LDA predicts that Bi2Ba2O2Te2S [C2/m, #12] (remark: doubtful: it includes the strain energy of another functional's geometry) has an alloy formation enthalpy from the C2/m parent compounds Ba2Bi2O2S3 and Ba2Bi2O2Te3 of -19.45 meV atom⁻¹.
TPSS predicts that Bi2Ba2O2TeS2 [C2/m, #12] (remark: doubtful: it includes the strain energy of another functional's geometry) has an alloy formation enthalpy from the C2/m parent compounds Ba2Bi2O2S3 and Ba2Bi2O2Te3 of 29.56 meV atom⁻¹.